| compound | symmetry | method | result |
|---|---|---|---|
| As1 B3 Ga3 N5 | Cm, no. 8 | GGA-PBEsol | calculated band gap 0.56 eV |
| ScInN2 | R-3m | revTPSS | directionally averaged hole effective mass (harmonic mean) 0.408 m_0 |